First-principles data

compound & symmetry & case & method & remark & result \\
\hline
tetragonal SnGaAgS4 & I-4, #82 & In substitutional on Sn, 1 in 5 & vdW-DF3-opt2 & - & computed widest gap near the Fermi level 1.405 eV; computed gap between filled and empty levels 0.000 eV \\
monoclinic tungsten diphosphide & - & Ag substitutional on W, 10% Ag & r2SCAN & - & density of states within about 0.4 eV of the Fermi level 0.351 states/eV per atom \\
tetragonal Pd2Co & I4/mmm, #139 & - & r2SCAN+rVV10 & - & density of states within about 0.2 eV of the Fermi level 0.702 states/eV per atom; mean Fermi velocity 4.611 10⁵ m/s; spin polarisation near the Fermi level -61.15 %; largest spin moment on one atom 2.247 μB \\
FrHClBr & Pm & neutral Fr vacancy, 32-atom cell & N12 & - & net spin moment of the cell 1 μB; largest spin moment on one atom 0.143 μB \\
trigonal PtPdCa2O6 & P312, #149 & - & DD-RSH-CAM & - & computed band gap 4.60 eV \\
Mg2STe & I-42d & (110) surface, 8.6 Å film & HSE06 & - & ionization potential 6.39 eV \\
monoclinic NiCsC3N3S3 & P2_1/c, #14 & neutral C vacancy (site 3 of 3), 44-atom cell & BEEF-vdW & doubtful: the moment doesn't fit the electron count, so bands are partly filled on this k-mesh & net spin moment of the cell 7.862 μB; largest spin moment on one atom 1.471 μB \\
monoclinic sodium hexafluoroferrate (Na3FeF6) & P2_1/c, #14 & - & HSE12s & - & computed widest gap near the Fermi level 6.822 eV; computed gap between filled and empty levels 6.822 eV; largest spin moment on one atom 4.346 μB \\
tetragonal NiMgCaGe2 & I-4m2, #119 & Sc substitutional on Ca, 1 in 5 & r2SCAN & - & substitution energy -0.07 eV \\
monoclinic SnMg4Se3Te2 & Cm, #8 & - & r2SCAN & - & volume 24.1 Å³ per atom \\
tetragonal dizirconium silicide (Zr2Si) & I4/mcm, #140 & Mo substitutional on Si, 1 in 8 & PBEsol & - & density of states within about 0.4 eV of the Fermi level 0.760 states/eV per atom \\
orthorhombic AgAu2 & Pnma, #62 & - & HSE06 & - & computed band gap 0.00 eV \\